Computed values

compound	symmetry	system	theory	remark	⁶⁹Ga isotropic hyperfine coupling [MHz]	Ga-69 dipolar hyperfine constant A_dip (A∥ = A_iso + 2A_dip) [MHz]
α-gallium nitride	-	osmium substituting for gallium (OsGa), charge 0, spin 1/2, about Cs symmetry, nucleus: Ga with 4 N at 1.95 to 1.96 Å, 3.21 Å from the atom with the most spin	r2SCAN on HSE06 geometries	the isotropic part lacks core polarization; in a test radical the isotropic part was over 25% off the all-electron value	79.1	2.46
β-Ga2O3	C2/m	Re on Ga's site, charge +2, spin 1, on the Ga site with 6 O at a mean 2.00 Å, about C1 symmetry, nucleus: Ga with 6 O at 1.90 to 2.19 Å, 3.18 Å from the atom with the most spin	PBEsol on HSE06 geometries	the isotropic part lacks core polarization	73.5	1.90